Computed values

compound; space group; system; method; remark; result
TlP5; Pmc21; -; DD-RSH-CAM; -; "calculated max. energy gap near EF 1.699 eV; calculated energy gap between occupied and unoccupied states 1.699 eV"
K3ScH2F4; C2/m; -; HSE06; doubtful; effective mass of electrons 3.11 m₀
TiRu3Al2; P-3m1; (11-20) facet, 8.5 Å film; r2SCAN; -; density of states N(E) averaged over approximately EF ± 0.2 eV 0.641 states/eV per atom
3R-MoS2; R3m; -; MS1; -; "calculated max. energy gap near EF 1.041 eV; calculated energy gap between occupied and unoccupied states 1.041 eV"
SrYAuSe3; -; (010) film, about 8 Å thick (on the ordered crystal's own axes), with Te for the outermost Se; HSE06; -; E_vac − E_VBM 5.6 eV
MgNiAu6; P4/mmm; Mg-site Ca, 1 in 4; rev-vdW-DF2; -; density of states N(E) averaged over approximately EF ± 0.4 eV 0.515 states/eV per atom
Sr3Nb4O12; Im-3; neutral Sr vacancy, 38-atom cell; r2SCAN; -; "average nearest-neighbor outward relaxation at the defect site 0.082 Å; largest displacement of a host atom 0.201 Å"
Ca2Nb2O7; Fd-3m; Ca-site Cu, 1 in 8; PBEsol; -; substitutional energy 6.5 eV